compound, space group, theory, result
Hf6Co5 intermetallic, #71, r2SCAN + SOC, magnetocrystalline anisotropy constant 0.14 MJ/m³; magnetic anisotropy ΔE 0.032 meV per magnetic atom
manganese chromium sulfide (Mn3Cr3S8), #166, r2SCAN + SOC, magnetocrystalline anisotropy constant 0.015 MJ/m³; magnetic anisotropy ΔE 0.0040 meV per magnetic atom; magnetocrystalline anisotropy field μ₀H_A 0.064 T; dimensionless magnetic hardness (κ) 0.23; upper limit of the energy product 26 kJ/m³
TiNi14Zn intermetallic, #123, r2SCAN + SOC, magnetocrystalline anisotropy constant -0.029 MJ/m³; magnetic anisotropy ΔE -0.0026 meV per magnetic atom
Hf3Co2Ni intermetallic, #65, r2SCAN + SOC, magnetocrystalline anisotropy constant 0.94 MJ/m³; magnetic anisotropy ΔE 0.28 meV per magnetic atom
TiTaMn, Imma, r2SCAN + SOC, magnetocrystalline anisotropy constant 1.67 MJ/m³; magnetic anisotropy ΔE 0.50 meV per magnetic atom
V3Cr13 intermetallic, #38, r2SCAN + SOC, magnetocrystalline anisotropy constant 0.0004 MJ/m³; magnetic anisotropy ΔE 0.00 meV per magnetic atom
Sc2Co3Si, P63/mmc, r2SCAN + SOC, magnetocrystalline anisotropy constant -0.049 MJ/m³; magnetic anisotropy ΔE -0.0085 meV per magnetic atom
CuCoOS, P21/m, r2SCAN + SOC, magnetocrystalline anisotropy constant 1.63 MJ/m³; magnetic anisotropy ΔE 0.30 meV per magnetic atom
TiMnGe, P-62m, r2SCAN + SOC, magnetocrystalline anisotropy constant 0.12 MJ/m³; magnetic anisotropy ΔE 0.034 meV per magnetic atom; magnetocrystalline anisotropy field μ₀H_A 0.45 T; dimensionless magnetic hardness (κ) 0.59; upper limit of the energy product 86 kJ/m³
Co2Rh2Pt, C2/m, r2SCAN + SOC, magnetocrystalline anisotropy constant 7.00 MJ/m³; magnetic anisotropy ΔE 1.4 meV per magnetic atom; magnetocrystalline anisotropy field μ₀H_A 16 T; dimensionless magnetic hardness (κ) 2.74; upper limit of the energy product 234 kJ/m³
Zn4MnSe4S, #44, r2SCAN + SOC, magnetocrystalline anisotropy constant 0.012 MJ/m³; magnetic anisotropy ΔE 0.017 meV per magnetic atom
Fe3Rh2 intermetallic, #166, r2SCAN + SOC, magnetocrystalline anisotropy constant 0.60 MJ/m³; magnetic anisotropy ΔE 0.082 meV per magnetic atom; magnetocrystalline anisotropy field μ₀H_A 0.75 T; dimensionless magnetic hardness (κ) 0.43; upper limit of the energy product 754 kJ/m³